Calculated properties

Q: What does DFT-HSE06 give for MnNiF6 (#148)?
A: The computed band gap is 3.8 eV.

Q: What does DFT-r2SCAN give for Ni2AgSb (P4/mmm)?
A: The computed band gap is 0.0 eV.

Task: estimate the r²SCAN+SOC result for Sc4CAs2 (I4/mmm) (on the lattice of Sc4CSb2).
Answer: density of states within about 0.2 eV of the Fermi energy 0.912 states/eV per atom

Task: estimate the DFT-HSE06 result for Cs3Rb2AuSbP (#160).
Answer: enthalpy of formation -0.4 eV per atom

Task: estimate the DFT (LDA) result for TiMoCo6 (#225).
Answer: density of states within about 0.2 eV of the Fermi energy 0.956 states/eV per atom

Task: estimate the PBEsol+SOC result for FeGa4 (P4/mmm).
Answer: density of states within about 0.4 eV of the Fermi energy 0.620 states/eV per atom, max. atomic spin moment ms 1.417 μ_B and maximum absolute m_orb over all atomic sites 0.054 μ_B

Task: estimate the HSEsol result for InGa2 (#139) (remark: doubtful: the k-mesh, or the interpolation on it, may be too coarse).
Answer: density of states within about 0.2 eV of the Fermi energy 0.305 states/eV per atom and mean Fermi velocity ⟨vF⟩ 13.52 10⁵ m/s

Q: What does DFT-r2SCAN give for Zr6TiV3Ag2 (#107) (remark: doubtful)?
A: The density of states within about 0.4 eV of the Fermi energy is 0.848 states/eV per atom, the spin polarization near EF is -18.94 % and the max. atomic spin moment ms is 2.521 μ_B.

Task: estimate the DFT-r2SCAN result for Cu4SnO5 (I4/m).
Answer: V/N 11 Å³ per atom

Q: What does evGW0@r²SCAN give for C10H10O4Te2 (#2) (pressure: 1 GPa)?
A: The computed band gap is 4.7 eV.

Task: estimate the DFT-r2SCAN result for BaGa4O7 (Pmn21) (+1% biaxial strain in the (001) plane).
Answer: conduction-band effective mass 0.35 m₀

Q: What does TASK give for IrAl8 (#139) (biaxially strained by -1.5% in the (110) plane)?
A: The density of states within about 0.2 eV of the Fermi energy is 0.374 states/eV per atom.